Calculated properties

According to PBEsol on r2SCAN geometries, the tantalum interstitial (Ta_i) in TiB2 [P6/mmm, hexagonal] (remark: not checked against measurements; may not be converged with the cell's size; it pushes an atom of Ti off its site) has a Ta defect formation energy (reference: elemental bulk Ta) of 11.33 eV.
According to r2SCAN, Mo on Al's site in RhAl [Pm-3m] (rich limits set by the pure elements or spontaneous vacancies, ignoring other compounds) (remark: not checked against measurements) has a dissolution energy of Mo from bulk Mo (Rh-rich) of 1.54 eV and a dissolution energy of Mo from bulk Mo (Al-rich) of 3.32 eV.